Calculated properties

r²SCAN gives Cu3ScS3 in P-31c a net magnetic moment of 0.00 μB per atom. r²SCAN predicts that SrPtAl2As in I4mm has a net magnetic moment of 0.00 μB per atom. r²SCAN gives MgRh₃ in I4/mmm a net magnetic moment of 0.00 μB per atom. r²SCAN+rVV10 gives Na₃SbSe₄ in P4̄3m a net magnetic moment of 0.00 μB per atom. GGA-PBEsol gives pyrite-type RuTe₂ a net magnetic moment of 0.00 μB per atom. r²SCAN gives Hf₆NiGa₂ in P6̄2m a net magnetic moment of 0.00 μB per atom. PBE+U predicts that MnO(OH) in P1 (remark: the magnetic order is undecided) has a net magnetic moment of 1.00 μB per atom. r²SCAN gives BaNbN₂ in P4/nmm a net magnetic moment of 0.10 μB per atom. r²SCAN predicts that Gd(SeO₃)F in P2₁/m has a net magnetic moment of 1.17 μB per atom. r²SCAN gives hexagonal close-packed Zn a net magnetic moment of 0.00 μB per atom. r²SCAN+U+rVV10 gives SrFeScO4 in P-1 a net magnetic moment of 0.00 μB per atom. r²SCAN gives GdLu2AlC in P4/mmm a net magnetic moment of 0.00 μB per atom. r²SCAN predicts that Sr₂NH₂(NH₂) in Imm2 has a net magnetic moment of 0.00 μB per atom. r²SCAN gives NaMgAlF₆ in I4̄ a net magnetic moment of 0.00 μB per atom. r²SCAN+rVV10 gives IrTeCl in P6₃mc a net magnetic moment of 0.00 μB per atom. r²SCAN gives Rb2CaTiF6 in Fm-3m a net magnetic moment of 0.20 μB per atom. r²SCAN predicts that Li₄NiCrN₄ in P2/c has a net magnetic moment of 0.00 μB per atom. HSE predicts that TlIO₄ in I4₁/a has a net magnetic moment of 0.00 μB per atom. HSE gives Cr2O3 in R-3c a net magnetic moment of 0.00 μB per atom. LDA predicts that Li₂Ni₇Si₃ in I4/mmm has a net magnetic moment of 0.00 μB per atom. r²SCAN0 gives CaSnF₆ in R3̄ a net magnetic moment of 0.00 μB per atom. HSEsol predicts that RbAs in P3₁21 has a net magnetic moment of 0.00 μB per atom. r²SCAN+rVV10 gives LiNdSe₂ in I4₁/amd (remark: 4f moments left out) a net magnetic moment of 0.00 μB per atom. r²SCAN gives NaLuO2 in R-3m a net magnetic moment of 0.00 μB per atom. GGA-PBE gives Ba2NiRhO6 in Fm-3m a net magnetic moment of 0.50 μB per atom. GGA-PBE gives CrCoB₂ in Pmc2₁ a net magnetic moment of 0.00 μB per atom. PBE0 predicts that BaSiF₆ in R3̄m has a net magnetic moment of 0.00 μB per atom. r²SCAN predicts that LaMgCu₂ in Fm3̄m has a net magnetic moment of 0.00 μB per atom. GGA-PBE predicts that ScNb3O6 in P6322 has a net magnetic moment of 0.00 μB per atom. r²SCAN gives LiPbAcO₄ in P4/nmm a net magnetic moment of 0.00 μB per atom. r²SCAN predicts that Ba₂UZrO₆ in Fm3̄m has a net magnetic moment of 0.00 μB per atom. GGA-PBE predicts that RbUO3 in Pm-3m has a net magnetic moment of 0.00 μB per atom.